Calculations on a sheet of GeSe (+1.6% biaxial strain in its plane) with DFT (PBEsol) yield a hole effective mass m<sub>h</sub>* harmonically averaged over directions of 0.171 m₀, a strain energy per atom of 4.004 meV/atom and an average in-plane stress σ<sub>2D</sub> (+ tensile, − compressive) of 1.022 N/m.
Calculations on LaLuO<sub>3</sub> in No. 156 with rSCAN (remark: doubtful) yield a hole effective mass m<sub>h</sub>* harmonically averaged over directions of 1.196 m₀.
With SCAN, we obtain for HfGe<sub>2</sub>SiO<sub>8</sub> in No. 12 a hole effective mass m<sub>h</sub>* harmonically averaged over directions of 1.571 m₀.
With AM05, we obtain for rock-salt TlBr in Fm-3m (on the lattice of TlI) a hole effective mass m<sub>h</sub>* harmonically averaged over directions of 0.516 m₀. In experiments on unstrained TlBr (cubic, Pm-3m), the hole mass is 0.7 m_e (polaron).
Calculations on SnSi2O6 in C222 (+3% biaxial strain in the (100) plane, other dimensions held) with PW91 (remark: doubtful) yield a hole effective mass m<sub>h</sub>* harmonically averaged over directions of 2.271 m₀.
Calculations on matlockite (PbFCl) in No. 129 (at 6 GPa) with DFT (PBEsol) yield a hole effective mass m<sub>h</sub>* harmonically averaged over directions of 0.815 m₀.
Calculations on Cd<sub>2</sub>MnTe<sub>3</sub> in No. 8 (+3% uniaxial strain along [010]) with DFT (PBEsol) (remark: doubtful) yield a hole effective mass m<sub>h</sub>* harmonically averaged over directions of 0.842 m₀.
Calculations on In<sub>2</sub>GaAlS<sub>6</sub> in No. 187 (at 2 GPa) with GLLB-SC yield a hole effective mass m<sub>h</sub>* harmonically averaged over directions of 1.173 m₀.
With DFT (PBEsol), we obtain for Mg<sub>3</sub>Cd<sub>2</sub>O<sub>5</sub> in No. 71 (+1% biaxial strain in the (001) plane) a hole effective mass m<sub>h</sub>* harmonically averaged over directions of 1.551 m₀, a strain energy per atom of 1.798 meV/atom and a mean in-plane stress (negative in compression) of 2.612 GPa.
With DFT (r2SCAN), we obtain for spinel Y2CdS4 in Fd-3m (+1% biaxial strain in the (001) plane, other dimensions held) a hole effective mass m<sub>h</sub>* harmonically averaged over directions of 0.680 m₀, a strain energy per atom of 2.309 meV/atom and a mean in-plane stress (negative in compression) of 1.421 GPa.
Calculations on brizziite (NaSbO<sub>3</sub>) (-0.5% biaxial strain in the (0001) plane) with DFT-LDA (remark: doubtful) yield a hole effective mass m<sub>h</sub>* harmonically averaged over directions of 4.600 m₀.
With DFT (r2SCAN), we obtain for HfSi<sub>2</sub>O<sub>6</sub> in No. 5 a hole effective mass m<sub>h</sub>* harmonically averaged over directions of 3.514 m₀.
Calculations on Hg<sub>2</sub>ZnTe<sub>3</sub> in No. 5 with PBE+D3 (remark: doubtful) yield a hole effective mass m<sub>h</sub>* harmonically averaged over directions of 0.513 m₀.
With DFT (PBEsol), we obtain for Al2Ga2P3As in Pm (+1.6% uniaxial strain along [100]) a hole effective mass m<sub>h</sub>* harmonically averaged over directions of 0.288 m₀, a strain energy per atom of 2.525 meV/atom and a tension-positive uniaxial stress of 2.486 GPa.
Calculations on Ga4Se3S in P3m1 (-3% biaxial strain in the (0001) plane) with DFT-LDA yield a hole effective mass m<sub>h</sub>* harmonically averaged over directions of 0.337 m₀.
Calculations on CsGe<sub>3</sub>P<sub>3</sub> in No. 26 with DFT-LDA yield a hole effective mass m<sub>h</sub>* harmonically averaged over directions of 1.022 m₀.